bare Ru(0001) versus 4H-SiC(0001), with one OH on each top Si atom, initial uptake of (1-ethyl-1,4-cyclohexadiene)(ethylbenzene)ruthenium with no inhibitor, precursor at 10 Pa; transition-state theory on optB88-vdW//r2SCAN+rVV10 (no better than guessing on published processes) (remark: r2SCAN+rVV10 missed its lab check on sticking probabilities; first steps on ideal surfaces, not a film's selectivity; the limits are for a further step that takes 1 s or no time; this approach missed its lab check on selectivity; uptake on Ru(0001) may be too high; uptake on hydroxylated SiC is rough); lower bound on log10 of the Ru(0001):hydroxylated SiC uptake-rate ratio at 150 °C 14.2; lower bound on log10 of the Ru(0001):hydroxylated SiC uptake-rate ratio at 250 °C 12.5; lower bound on log10 of the Ru(0001):hydroxylated SiC uptake-rate ratio at 350 °C 11.3; upper limit of log10 of the uptake rate on Ru(0001) over that on hydroxylated SiC at 150 °C 21.4; upper limit of log10 of the uptake rate on Ru(0001) over that on hydroxylated SiC at 250 °C 19.9; upper limit of log10 of the uptake rate on Ru(0001) over that on hydroxylated SiC at 350 °C 17.5